{"compound": "HfZrO4", "space_group": "P-4m2", "method": "MS2", "calculated widest gap near the Fermi level [eV]": 4.614, "calculated gap between filled and empty levels [eV]": 4.614}
{"compound": "MgO", "space_group": "Fm-3m", "observed": "band gap = 7.7 eV (approximate)", "method": "PBEsol", "calculated widest gap near the Fermi level [eV]": 4.651, "calculated gap between filled and empty levels [eV]": 4.651}